Calculations on C1 N3 Ti4 (Pm-3m) with DFT-PBEsol yield a mass density of 5.407 g/cm3, an average distance from each atom to its closest neighbor of 2.112 Å, a unit-cell parameter a of 4.224 Å and a mean Ti-site bond distance (CN = 6) of 2.112 Å. With DFT-PBEsol, we obtain for Cu1 Ir1 (Pm-3m) a mass density of 16.75 g/cm3, an average distance from each atom to its closest neighbor of 2.544 Å, a unit-cell parameter a of 2.938 Å and a minimum Ir–neighbor distance d_min of 2.544 Å. With DFT-PBE, we obtain for Ge1 O8 Zr3 (C2/m) a mass density of 5.365 g/cm3, an average distance from each atom to its closest neighbor of 2.004 Å, a unit-cell parameter a of 9.528 Å, a lattice parameter b of 6.395 Å, a c-axis lattice parameter of 4.819 Å and a conventional-cell β of 90.18 °. Calculations on ordered Cd0.5Hg0.5S (R3m) with rev-vdW-DF2 yield a mass density of 6.491 g/cm3, an average distance from each atom to its closest neighbor of 2.543 Å, a unit-cell parameter a of 3.987 Å, a c-axis lattice parameter of 21.03 Å and a mean Cd-site bond distance (CN = 3) of 2.581 Å. With DFT (LDA), we obtain for O6 Pb1 Sn1 Zr2 (Pmm2) a mass density of 7.185 g/cm3, a unit-cell parameter a of 4.049 Å, a lattice parameter b of 8.164 Å, a c-axis lattice parameter of 4.225 Å and a mean Sn-site bond distance (CN = 12) of 2.905 Å. With DFT-PBE, we obtain for tetragonal SrZrO3 a mass density of 5.303 g/cm3, an average distance from each atom to its closest neighbor of 2.210 Å, a unit-cell parameter a of 5.815 Å, a c-axis lattice parameter of 8.403 Å and a mean Zr-site bond distance (CN = 6) of 2.106 Å. As measured, it has a density of 5.3 g/cm³ (tetragonal perovskite, 1173 K, theoretical density) and a = 5.85, c = 8.295 Å (tetragonal, high-temperature form, above 900 C). With DFT-PBE, we obtain for Ag1 La1 Zn1 (P-6m2) a mass density of 7.228 g/cm3, an average distance from each atom to its closest neighbor of 2.931 Å, a unit-cell parameter a of 4.757 Å, a c-axis lattice parameter of 3.659 Å and a mean Zn-site bond distance (CN = 3) of 2.747 Å. Calculations on P1 Ti1 (P63/mmc) with DFT-PBEsol yield a mass density of 4.280 g/cm3, an average distance from each atom to its closest neighbor of 2.487 Å, a unit-cell parameter a of 3.375 Å, a c-axis lattice parameter of 12.41 Å and a mean P-site bond distance (CN = 6) of 2.490 Å. Experimentally, it has a density of 4.27 g/cm³ (X-ray) and a = 3.499 Å (AsTi type). With DFT-PBEsol, we obtain for Mo1 N1 (P63mc) a mass density of 7.901 g/cm3, an average distance from each atom to its closest neighbor of 1.970 Å, a unit-cell parameter a of 2.935 Å, a c-axis lattice parameter of 6.196 Å and a mean Mo-site bond distance (CN = 4) of 2.019 Å. In the lab, Mo1 N1 (hexagonal) shows a density of 9.2 g/cm³ (298 K). Calculations on C1 Hf4 N1 S2 (P-31m) with DFT-PBE yield a mass density of 11.39 g/cm3, an average distance from each atom to its closest neighbor of 2.365 Å, a unit-cell parameter a of 5.819 Å and a c-axis lattice parameter of 11.99 Å. Calculations on Mn2Co3Pt (Cmmm) with DFT-PBEsol yield a mass density of 11.34 g/cm3, an average distance from each atom to its closest neighbor of 2.431 Å, a unit-cell parameter a of 4.079 Å, a lattice parameter b of 12.15 Å, a c-axis lattice parameter of 2.848 Å and a mean Mn-site bond distance (CN = 14) of 2.637 Å. Calculations on As2 Se2 Sn1 Ti1 (Imm2) with DFT-PBE yield a mass density of 5.890 g/cm3, an average distance from each atom to its closest neighbor of 2.613 Å, a unit-cell parameter a of 3.584 Å, a lattice parameter b of 5.555 Å and a mean distance between the Se site and its first-shell neighbors of 3.149 Å.